Calculated properties

tetragonal Al2BeSiN4 (space group I-42m), Ga at the Be position (Ga_Be) by HSE06 hybrid DFT → charge-state transition level (+1/0) referenced to the VBM 4.62 eV, charge-state transition level (+1/0) under the CBM 0.07 eV
monoclinic Al4Sc2Sr6O15 (space group C2), Fe at the Sc position (Fe_Sc) by r²SCAN with HSE06 band edges (remark: further charges may be stable) → number of unpaired electrons in the +2 charge state 3, number of unpaired electrons in the +1 charge state 4, number of unpaired electrons in the 0 charge state 5, number of unpaired electrons in the -1 charge state 4, number of unpaired electrons in the -3 charge state 4
1T-silicon ditelluride, (01-13) surface plane, Te termination above Si by r²SCAN+rVV10 → outward displacement of the outermost Te atoms relative to the slab centre 0.04 angstrom
monoclinic Dy2OS2 (space group P2_1/c), Cl at the S position (Cl_S), site 4e at 0.18 0.63 0.58 by HSE06 hybrid DFT (remark: 4f levels left out) → charge-state transition level (+1/0) referenced to the VBM 3.45 eV, charge-state transition level (+1/0) under the CBM 0.09 eV